First-principles data

Compound	Space group	Theory	Result
AgIn	P21/m	r²SCAN	avg. Bader charge (Ag) -0.33 e; avg. Bader charge (In) 0.33 e
Sc8CS3	R-3m	r²SCAN	avg. Bader charge (Sc) 1.13 e; avg. Bader charge (C) -3.56 e; avg. Bader charge (S) -1.83 e
C12H22B12Cl12N4	P-1	r2SCAN+rVV10	avg. Bader charge (C) 0.43 e; avg. Bader charge (H) 0.09 e; avg. Bader charge (B) 0.57 e; avg. Bader charge (N) -1.34 e; avg. Bader charge (Cl) -0.72 e
BaBi3	Pm-3m	r2SCAN+rVV10	avg. Bader charge (Ba) 1.18 e; avg. Bader charge (Bi) -0.39 e
Zr6WGa2	P-62m	r²SCAN	avg. Bader charge (Zr) 1.03 e; avg. Bader charge (W) -2.55 e; avg. Bader charge (Ga) -1.81 e
ThMgSi2	I41/amd	r²SCAN	avg. Bader charge (Th) 1.61 e; avg. Bader charge (Mg) 1.39 e; avg. Bader charge (Si) -1.50 e
MgRh3B	Amm2	r²SCAN	avg. Bader charge (Mg) 1.61 e; avg. Bader charge (Rh) -0.58 e; avg. Bader charge (B) 0.14 e
CuBe2Cl6	C2/c	r2SCAN+U+rVV10	avg. Bader charge (Cu) 0.99 e; avg. Bader charge (Be) 1.72 e; avg. Bader charge (Cl) -0.74 e